With transition-state theory on rev-vdW-DF2//r²SCAN+rVV10, we obtain for the reaction OH* + HexSH → C6H13S* + H2O (HexSH = hexanethiol) on amorphous SiO₂ surface with an OH density of 4.1 nm⁻² (1.45 nm² periodic slab, gas held at 10 Pa) (remark: this method missed its lab check on sticking probabilities; one patch of a glass that a learned potential made; the slab has a lower form) an Arrhenius E_a of the reaction from the adsorbed state at 250 °C of 1.48 eV, a lg(k/s⁻¹) for the reaction starting from the adsorbed state, 250 °C of -2.0, a log10 of the rate constant of the reverse reaction in s⁻¹ at 250 °C of 5.9 and a log10 of the fraction of impinging molecules that react at 250 °C of -11.5.

Calculations on the reaction OH* + Hacac → acac* + H2O (Hacac = acetylacetone (enol)) on OH- and NH-terminated β-Si₃N₄(0001) (6.0 OH/nm², 6.0 NH/nm²) (1.50 nm² periodic slab, gas held at 10 Pa) with transition-state theory on r²SCAN+rVV10 (remark: this method missed its lab check on sticking probabilities; the slab has a lower form) yield an Arrhenius E_a of the reaction from the adsorbed state at 250 °C of 2.06 eV, a base-10 logarithm of the Arrhenius A factor for reaction from the adsorbed precursor state in s⁻¹ at 250 °C of 11.5, a lg(k/s⁻¹) for the reaction starting from the adsorbed state, 250 °C of -8.3, a log10 of the rate constant of the reverse reaction in s⁻¹ at 250 °C of -3.5 and a log10 of the fraction of impinging molecules that react at 250 °C of -18.8.

Calculations on the reaction Ru(PhEt)(Et-chd) → Ru(PhEt)* + Et-chd* (Ru(PhEt)(Et-chd) = (1-ethyl-1,4-cyclohexadiene)(ethylbenzene)ruthenium) at a full inhibitor layer of bis(dimethylamino)dimethylsilane (bound by SiMe2(NMe2)2 → SiC6H17N2* + ½ H2; 1.9 per nm²), less one molecule per cell, on clean (0001) facet of Ru (1.57 nm² periodic slab, gas held at 10 Pa) with transition-state theory on rev-vdW-DF2//r²SCAN+rVV10 (remark: not checked against measurements; with estimated vibrations) yield an Arrhenius E_a of the reaction from the adsorbed state at 250 °C of 0.88 eV, a lg(k/s⁻¹) for the reaction starting from the adsorbed state, 250 °C of 4.6 and a log10 of the site-normalised forward rate (s⁻¹) at 250 °C, reverse step neglected of 3.6.

Calculations on the reaction MoO2Cl2 → MoO2Cl* + Cl* at a full inhibitor layer of butylamine (bound by BuNH2 → C4H10N* + ½ H2; 5.9 per nm²) on clean (110) facet of Mo (1.54 nm² periodic slab, gas held at 10 Pa) with transition-state theory on r²SCAN+rVV10 (remark: not checked against measurements; from a constrained structure, not a true saddle; the adsorbed precursor is ionized, so this holds only at about one per cell; the inhibitors move aside, over an unknown barrier; the rate leaves out the wait in a deeper state, so may be far too fast; the top may be a constrained point on the way into the layer; with estimated vibrations) yield an Arrhenius E_a of the reaction from the adsorbed state at 400 °C of 2.03 eV, a base-10 logarithm of the Arrhenius A factor for reaction from the adsorbed precursor state in s⁻¹ at 400 °C of 12.2 and a lg(k/s⁻¹) for the reaction starting from the adsorbed state, 400 °C of -3.0.

Calculations on the reaction [C6H6N]* + WF6 → F* + [C6H6N]WF5 at a full inhibitor layer of aniline (bound by aniline + OH* → C6H6N* + H2O; 4.5 per nm²), less one molecule per cell, on amorphous Al2O3 with 7.2 OH per nm² (1.11 nm² cell, gas at 10 Pa) with transition-state theory on HSE06-D3(BJ)//r²SCAN+rVV10 (remark: not checked against measurements; from a constrained structure, not a true saddle; one patch of a glass that a learned potential made; the slab has a lower form; with estimated vibrations) yield an Arrhenius E_a of the reaction from the adsorbed state at 400 °C of 1.62 eV, a lg(k/s⁻¹) for the reaction starting from the adsorbed state, 400 °C of 1.1 and a log10 of the fraction of impinging molecules that react at 400 °C of -11.9.

With transition-state theory on r²SCAN+rVV10, we obtain for the reaction O-H* + TiCl4 → O-TiCl3* + HCl at a full inhibitor layer of butanethiol (bound by BuSH + OH* → C4H9S* + H2O; 2.7 per nm²) on amorphous TiO₂ surface with an OH density of 4.1 nm⁻² (1.46 nm² periodic slab, gas held at 10 Pa) (remark: not checked against measurements; an unconfirmed saddle; one patch of a glass that a learned potential made; with estimated vibrations) an Arrhenius E_a of the reaction from the adsorbed state at 250 °C of 0.92 eV, a base-10 logarithm of the Arrhenius A factor for reaction from the adsorbed precursor state in s⁻¹ at 250 °C of 13.1, a lg(k/s⁻¹) for the reaction starting from the adsorbed state, 250 °C of 4.2 and a log10 of the fraction of impinging molecules that react at 250 °C of 0.0.

With transition-state theory on rev-vdW-DF2//r²SCAN+rVV10, we obtain for the reaction [C5H4N]* + Ru(PhEt)(Et-chd) → [C5H4N]Ru(PhEt)* + Et-chd (Ru(PhEt)(Et-chd) = (1-ethyl-1,4-cyclohexadiene)(ethylbenzene)ruthenium) at a full inhibitor layer of pyridine (bound by pyridine → C5H4N* + ½ H2; 4.5 per nm²) on bare TiN(100) slab (1.78 nm² periodic slab, gas held at 10 Pa) (remark: not checked against measurements; from a constrained structure, not a true saddle; its electronic state is in doubt; with estimated vibrations) an Arrhenius E_a of the reaction from the adsorbed state at 250 °C of 6.20 eV and a lg(k/s⁻¹) for the reaction starting from the adsorbed state, 250 °C of -45.9.

With transition-state theory on rev-vdW-DF2//r²SCAN+rVV10, we obtain for the reaction O-H* + HfCp(NMe2)3 → O-Hf(C5H5)(NMe2)2* + HNMe2 (HfCp(NMe2)3 = (cyclopentadienyl)tris(dimethylamido)hafnium) at a full inhibitor layer of trichloro(propyl)silane (bound by Si(nPr)Cl3 + H* → SiC3H7Cl2* + HCl; 2.5 per nm²) on amorphous HfO₂ surface with an OH density of 6.7 nm⁻² (1.19 nm² periodic slab, gas held at 10 Pa) (remark: not checked against measurements; a higher saddle may lie on the way; a spectator ligand has slipped on or left its metal; an unconfirmed saddle; one patch of a glass that a learned potential made; with estimated vibrations) an Arrhenius E_a of the reaction from the adsorbed state at 250 °C of 2.77 eV, a lg(k/s⁻¹) for the reaction starting from the adsorbed state, 250 °C of -18.6, a log10 of the rate constant of the reverse reaction in s⁻¹ at 250 °C of 8.8 and a log10 of the fraction of impinging molecules that react at 250 °C of -31.8.

With transition-state theory on r²SCAN+rVV10, we obtain for the reaction Hhfac → hfac* + H* (by O-H scission; Hhfac = hexafluoroacetylacetone (enol)) on bare Cu(111) (0.88 nm² cell, gas at 10 Pa) (remark: this method missed its lab check on sticking probabilities) an Arrhenius E_a of the reaction from the adsorbed state at 250 °C of 0.70 eV, a base-10 logarithm of the Arrhenius A factor for reaction from the adsorbed precursor state in s⁻¹ at 250 °C of 14.1, a lg(k/s⁻¹) for the reaction starting from the adsorbed state, 250 °C of 7.3, a log10 of the rate constant of the reverse reaction in s⁻¹ at 250 °C of 3.2 and a log10 of the fraction of impinging molecules that react at 250 °C of -3.4.

Calculations on the reaction [C7H7N]H* + Hf(NMe2)4 → [C7H7N]Hf(NMe2)3* + HNMe2 (Hf(NMe2)4 = tetrakis(dimethylamido)hafnium) at a full inhibitor layer of p-toluidine (bound by toluidine → C7H8N* + ½ H2; 2.0 per nm²) on clean (110) facet of W (1.48 nm² periodic slab, gas held at 10 Pa) with transition-state theory on r²SCAN+rVV10 (remark: not checked against measurements; with estimated vibrations) yield an Arrhenius E_a of the reaction from the adsorbed state at 250 °C of 0.47 eV, a base-10 logarithm of the Arrhenius A factor for reaction from the adsorbed precursor state in s⁻¹ at 250 °C of 8.5, a lg(k/s⁻¹) for the reaction starting from the adsorbed state, 250 °C of 4.0, a log10 of the rate constant of the reverse reaction in s⁻¹ at 250 °C of 7.3 and a log10 of the fraction of impinging molecules that react at 250 °C of -6.8.

Calculations on the reaction Hacac → acac* + H* (by O-H scission; Hacac = acetylacetone (enol)) on a-WO₃ surface (4.1 OH nm⁻²) representing the native oxide of tungsten (1.46 nm² periodic slab, gas held at 10 Pa) with transition-state theory on ωB97M-V//r²SCAN+rVV10 (remark: r2SCAN+rVV10 missed its lab check on sticking probabilities; from a constrained structure, not a true saddle; one patch of a glass that a learned potential made; with estimated vibrations) yield an Arrhenius E_a of the reaction from the adsorbed state at 250 °C of 0.89 eV, a lg(k/s⁻¹) for the reaction starting from the adsorbed state, 250 °C of 4.4, a log10 of the rate constant of the reverse reaction in s⁻¹ at 250 °C of 2.9 and a log10 of the site-normalised forward rate (s⁻¹) at 250 °C, reverse step neglected of -0.7.

With transition-state theory on rev-vdW-DF2//r²SCAN+rVV10, we obtain for the reaction Ru(dmbd)(CO)3 → C9H9O3Ru* + H* (by C-H scission; Ru(dmbd)(CO)3 = tricarbonyl(2,3-dimethylbutadiene)ruthenium) on bare Co(0001) (0.84 nm² cell, gas at 10 Pa) (remark: this method missed its lab check on sticking probabilities; crowded by its periodic images; with estimated vibrations) an Arrhenius E_a of the reaction from the adsorbed state at 250 °C of 0.47 eV, a lg(k/s⁻¹) for the reaction starting from the adsorbed state, 250 °C of 8.8, a log10 of the rate constant of the reverse reaction in s⁻¹ at 250 °C of 7.7 and a log10 of the fraction of impinging molecules that react at 250 °C of 0.0.

Calculations on the reaction Ge-H* + SiMe3(NMe2) → Ge-SiMe3* + HNMe2 (SiMe3(NMe2) = (dimethylamino)trimethylsilane) on 2×1 reconstruction of the Si₀.₅Ge₀.₅ (100) surface terminated with one hydrogen per dimerized atom (1.22 nm² periodic slab, gas held at 10 Pa) with transition-state theory on rev-vdW-DF2//r²SCAN+rVV10 (remark: this method missed its lab check on sticking probabilities; one random arrangement of the alloy) yield an Arrhenius E_a of the reaction from the adsorbed state at 250 °C of 0.96 eV, a lg(k/s⁻¹) for the reaction starting from the adsorbed state, 250 °C of 1.7, a log10 of the rate constant of the reverse reaction in s⁻¹ at 250 °C of 2.3 and a log10 of the fraction of impinging molecules that react at 250 °C of -11.8.

With transition-state theory on rev-vdW-DF2//r²SCAN+rVV10, we obtain for the reaction Mo(CO)6 → Mo(CO)5* + CO on AlN(0001) with 3/4 ML NH₂ and 1/4 ML NH₃ on the top-layer Al atoms (1.00 nm² periodic slab, gas held at 10 Pa) (remark: this method missed its lab check on sticking probabilities; the polar slab has an unscreened field) an Arrhenius E_a of the reaction from the adsorbed state at 250 °C of 1.42 eV, a lg(k/s⁻¹) for the reaction starting from the adsorbed state, 250 °C of -0.5, a log10 of the rate constant of the reverse reaction in s⁻¹ at 250 °C of 4.3 and a log10 of the fraction of impinging molecules that react at 250 °C of -14.8.

Calculations on the reaction O-H* + Ru(tmm)(CO)3 → O-Ru(CO)3(tmm·H)* (Ru(tmm)(CO)3 = tricarbonyl(trimethylenemethane)ruthenium) on disordered RuO2 layer on Ru(0001), with 3.8 OH per nm² (a model of ruthenium's native oxide) (1.57 nm² cell, gas at 10 Pa) with transition-state theory on optB88-vdW//r²SCAN+rVV10 (remark: r2SCAN+rVV10 missed its lab check on sticking probabilities; a lower path may exist; includes a change of the surface's moments; its electronic state is in doubt; one patch of a glass that a learned potential made; the adsorbed molecule has a nearly broken bond) yield an Arrhenius E_a of the reaction from the adsorbed state at 250 °C of 0.57 eV, a lg(k/s⁻¹) for the reaction starting from the adsorbed state, 250 °C of 9.0 and a log10 of the site-normalised forward rate (s⁻¹) at 250 °C, reverse step neglected of 0.3.